Simulation summary

Calculations on amorphous gallium zinc oxide (2:1 Ga:Zn) with one O replaced by F (O site, d(O–Ga) = 1.80, 1.84 Å and d(O–Zn) = 2.13 Å in the pristine structure, E_F = E_CBM, chemical potentials from ½F2 and ½O2) with HSE06 (relaxed in HSE06) (remark: a learned potential made the glass; not checked against measurements; one site in one model) yield a formation energy (charge +1) of -0.40 eV.
Calculations on the reaction Si-O + H2 → Si-H + H-O of one molecule with one Si-O bond in densified SiO2 glass (attack on the Si of an SiO4 unit at one 1.65 Å bond chosen for a low saddle point, leaving O shared by 2 Si with a bridging angle of 124°) with PBE0-D3(BJ) on r2SCAN+rVV10 geometries (remark: the same calculation in r2SCAN+rVV10 missed its lab check on reaction energies; the glass is a bond-switching model) yield a reaction energy (from the free gas and the empty glass, negative if favourable) of 0.23 eV.
Calculations on InGaZnO4 (R3m) containing 1.4×10²¹ cm⁻³ of Sc_In defects (11.1% of In sites) (non-SOC calculation, crystal with distinct Ga and Zn layers, ordered array of charge-neutral dopants, undoped lattice constants from r2SCAN) with TASK on r2SCAN geometries (remark: not checked against measurements) yield a dopant scattering potential for electrons (rms matrix element times cell volume, between states 0.73 Å⁻¹ apart and 1.51 eV from the band edge) of 50 eV Å³.
Calculations on an Ir(Zr) center in baddeleyite (zirconia) (charge +2, spin 3/2, about C1 symmetry, nucleus: Zr with 7 O at 2.03 to 2.42 Å, 3.4 Å from the atom with the most spin) with r2SCAN on HSE06 geometries yield a net spin on the atom (in its Voronoi cell) of 0.005 electrons.
With HSE06//r2SCAN+rVV10, we obtain for the removal of one surface atom as SiO(g) on initially bare 4H-SiC(11-20) after adsorption of 0.9 O per nm² (A = 1.07 nm² per surface cell) (remark: not checked against measurements; a rebuilt layer, which a real surface needn't reach; an upper bound; this coverage is unstable against its neighbours, or a lower structure was missed) a removal energy (at the easiest site found, with any ligands taken from the surface) of 5.02 eV.
Calculations on the Ca(Al)-v(Al) complex in alpha-alumina (charge -3, spin 1/2, about C1 symmetry, nucleus: Al with 6 O at 1.82 to 1.97 Å, 3.86 Å from the atom with the most spin) with DD-PBE0 on HSE06 geometries (remark: the isotropic part lacks core polarization) yield an isotropic ²⁷Al hyperfine coupling a of 15.5 MHz and an axial ²⁷Al hyperfine coupling b (A∥ = a + 2b) of 3.61 MHz.
Calculations on a Ti atom (bonded to 4 N, and to Cu of the surface) of intact adsorbed Ti(NMe2)4 on adsorbate-free Cu(111) (adsorption density 0.67 nm⁻²) with r2SCAN ΔSCF on r2SCAN+rVV10 geometries (remark: not checked against measurements; less sure for a transition metal in a compound) yield a core-level Ti 2p3/2 binding-energy shift (relative to Ti bonded to 4 N in gaseous Ti(NMe2)4, after adding the adsorbate-free surface's work function) of -0.20 eV, an initial-state part of the Ti 2p3/2 shift (relative to Ti bonded to 4 N in gaseous Ti(NMe2)4, after adding the adsorbate-free surface's work function) of 2.32 eV and a final-state (screening) part of the Ti 2p3/2 shift (relative to Ti bonded to 4 N in gaseous Ti(NMe2)4, after adding the adsorbate-free surface's work function) of -2.52 eV.
Calculations on an O atom (of a hydroxyl; neighbours Ga at 1.96 Å (which has 4 O), In at 2.17 Å (6 O); H at 0.973 Å; 0.97 Å from the defect) at interstitial H (charge -1; as a hydroxyl; nearest metals Ga at 2.5 Å, In at 2.6 Å, Zn at 2.6 Å, Zn at 3.0 Å and In at 3.1 Å) in amorphous In-Ga-Zn-O (In:Ga:Zn = 3:2:1) with LAK on r2SCAN geometries (remark: such values missed their lab check; a learned potential made the glass; it may ionize in a larger cell; metals trap two of the electrons, and in HSE06 such forms are almost never as stable as charge +1; includes a lasting rearrangement of the glass) yield a quadrupole coupling C_Q of ¹⁷O of -6.53 MHz and a field-gradient asymmetry η of 0.58.
With transition-state theory on RPBE//r2SCAN+rVV10, we obtain for the reaction NH2* + H2O2 → OOH* + NH3 (surface group's replacement) on GaN(10-10) slab whose top Ga atoms each carry one NH2 and whose top N atoms each carry one H (lateral cell size 0.99 nm²) (remark: not checked against measurements) a log10 of the rate of crossing the barrier in s⁻¹ (from the gas at 1 Torr, per free site, 100 °C) of -10.9, a log10 of the rate of crossing the barrier in s⁻¹ (from the gas at 1 Torr, per free site, 200 °C) of -8.5, a log10 of the rate of crossing the barrier in s⁻¹ (from the gas at 1 Torr, per free site, 300 °C) of -7.0, a log10 of the rate of crossing the barrier in s⁻¹ (from the gas at 1 Torr, per free site, 400 °C) of -5.8, a log10 of the rate constant of crossing the barrier in s⁻¹ (from the adsorbed state, 100 °C) of -1.8 and a log10 of the rate constant of crossing the barrier in s⁻¹ (from the adsorbed state, 200 °C) of 1.2.
Calculations on the reaction AlMe2* → AlMe* + Me* (further dissociation; following AlMe3 → AlMe2* + Me*; the grafted Al is bonded to two O of the surface) on clean (-111) face of m-HfO2 (lateral cell size 1.31 nm²) with r2SCAN+rVV10 yield a length of the new C-Hf bond in the product of 2.38 Å.
Calculations on an O atom (bonded to 3 Ga at 1.82 to 2.16 Å) in Ga2O3 in the amorphous state (quenched sample no. 5, free of defects) with LAK on r2SCAN geometries (remark: such values missed their lab check; a learned potential made the glass) yield a quadrupole coupling C_Q of ¹⁷O of -4.62 MHz.
With HSE06, we obtain for a Hf(Zn) center in cubic zinc sulfide a distance from the Hf atom to its nearest neighbour, S (charge +2) of 2.38 Å, a displacement of the Hf atom from the lattice site (charge +2) of 0.05 Å, a distance from the Hf atom to its nearest neighbour, S (charge +1) of 2.44 Å, a displacement of the Hf atom from the lattice site (charge +1) of 0.03 Å, a distance from the Hf atom to its nearest neighbour, S (charge 0) of 2.46 Å and a displacement of the Hf atom from the lattice site (charge 0) of 0.03 Å.
Calculations on an O atom (bonded to 2 In and 1 Ga; 2.55 Å from the defect) at an O vacancy (charge +2; the missing O was bonded to 1 In, 1 Ga and 1 Zn; nearest metals Ga at 1.8 Å, Zn at 2.1 Å, In at 2.4 Å, Zn at 3.3 Å and In at 3.4 Å) in amorphous In-Ga-Zn-O (In:Ga:Zn = 5:1:3) with LAK on r2SCAN geometries (remark: such values missed their lab check; a learned potential made the glass) yield a quadrupole coupling C_Q of ¹⁷O of 5.08 MHz.
Calculations on the Ge(La)-Hf(La) complex in hexagonal lanthanum oxide (net charge +2 e) with r2SCAN (remark: such values missed their lab check, which had only other elements) yield an initial-state La 3d binding-energy shift from the perfect crystal (mean over 2 atoms 3.2 Å from the defect's centre) of 0.50 eV.
With r2SCAN+rVV10, we obtain for the reaction Ge-Se + HF → Ge-F + H-Se of one molecule with one Ge-Se bond in amorphous GeSe (at one 2.55 Å bond picked for a low transition state, with the attacked Ge bonded to 2 Se, and the leaving Se to 2 Ge at an angle of 107° to the bond) (remark: not checked against measurements; a learned potential made the glass) an energy of the molecule beside the bond before it reacts (relative to the free gas and the empty glass) of -0.37 eV.
Calculations on a Ga atom (bonded to 4 O at 1.82 to 1.89 Å) (the lower in coupling of 2 such) in Ga-Zn-O in the amorphous phase (Ga:Zn at. ratio 1:1) (quenched sample no. 7, free of defects) with LAK on r2SCAN geometries (remark: such values missed their lab check; a learned potential made the glass) yield a quadrupole coupling C_Q of ⁷¹Ga of -19.1 MHz.